* (101̄0) α-quartz SiO₂ bearing 7.6 vicinal OH groups per nm², etch step (*O)SiF3 + HF(g) + NH3(g) → *OH + NH3(g) + SiF4(g) (HF breaking the last Si-O back bond, with NH3 as the proton's relay; once the site has reacted with 2 HF), cell area 1.31 nm²: r2SCAN+rVV10 (remark: a proton is already shared or passed in the adsorbed state) barrier ZPE correction (referenced to the adsorbed initial state) -0.06 eV, zero-point correction ΔE_ZPE to the adsorption energy of the co-adsorbed reactant pair 0.24 eV
* hydroxylated m-HfO₂(1̄11), OH_t = 2.3 nm⁻² and OH_br = 2.3 nm⁻² (t = terminal, br = bridging), reaction O-H* + CoCp2 → O-Co(C5H5)* + CpH (first ligand exchange), 1.31 nm² supercell: r2SCAN+rVV10 zero-point vibrational contribution to the activation energy out of the adsorbed precursor state -0.15 eV, difference in zero-point energy between the transition state and the separated reactants -0.11 eV, ZPE shift of the initial-state adsorption energy (before reaction) 0.04 eV
* (0001)-oriented beta-Si₃N₄ with surface concentrations of 6.0 NH₂/nm2 and 6.0 NH/nm2, reaction Ta-N-H* + TaCl5 → Ta-N-TaCl4* + HCl (next cycle's ligand exchange; following N-H* + TaCl5 → N-TaCl4* + HCl and then N-TaCl4* + NH3 → N-TaCl3(NH2)* + HCl and then N-TaCl3(NH2)* + NH3 → N-TaCl2(NH2)2* + HCl and then N-TaCl2(NH2)2* + NH3 → N-TaCl(NH2)3* + HCl and then N-TaCl(NH2)3* + NH3 → N-Ta(NH2)4* + HCl; the grafted Ta is bonded to one NH of the surface), cell area 1.50 nm²: r2SCAN+rVV10 (remark: the saddle may be that of another motion) ZPVE correction to ΔE‡ referenced to the adsorbed reactants -0.13 eV, zero-point vibrational energy (ZPVE) correction to the transition state energy with respect to the isolated reactants -0.12 eV
* H-covered Si(111) with one adatom bound to each topmost Si, etch step (*Si)3Si(OCH3) + HF(g) → (*Si)2SiF(OCH3) + *SiH (HF breaking the Si-Si back bond), cell area 1.15 nm²: r2SCAN+rVV10 barrier ZPE correction (referenced to the adsorbed initial state) -0.16 eV, zero-point correction to the barrier measured from the separated reactants -0.08 eV, zero-point energy term in the adsorption energy of the pre-reaction complex 0.08 eV, ΔZPE of reaction, from isolated reactants to product 0.03 eV
* Ge(100)-(2×1) passivated with one H per dimer atom (two per dimer), etch step (*Ge)2GeBr2 + Br(g) → (*Ge)GeBr3 + *Ge• (Br• breaking the Ge-Ge back bond; once the site has reacted with 1 HBr), 1.28 nm² supercell: r2SCAN+rVV10 (remark: its electronic state is in doubt; the saddle covers only part of the step) ZPE correction to E_a (from the adsorbed state) 0.00 eV
* pristine α-Al₂O₃(11̄02), etch step *OH + *OH → *O + H2O(g) (H2O forming from OH and a neighbouring OH; once the site has reacted with 2 HF), cell area 1.22 nm²: r2SCAN+rVV10 (remark: the initial surface may have a lower form) ZPE correction to the activation barrier -0.12 eV, ZPE correction to ΔE to the separated products -0.16 eV